GaAlSc₆O₂ (Fmmm) by DFT-PBEsol => v_L (polycrystal) 6.331 km s⁻¹, transverse acoustic velocity v_T in polycrystalline form 3.413 km s⁻¹, Debye temperature (elastic) 445.3 K
Fe₂Na₂OSe₂ (I4/mmm), (100) face, 4.0 Å slab by DFT-HSE06 (remark: doubtful: it includes the strain energy of another functional's geometry) => surface energy per unit area 0.58 J m⁻²
AuInAs₂ (C2/m) by DFT-HSE06 => mean density of states in a window of roughly ±0.4 eV centred on E_F 0.202 states/eV per atom
CrLi₂Cl₄ (C2/c) by ωB97X (remark: not the ground state; doubtful) => calculated widest gap in the density of states around E_F 8.801 eV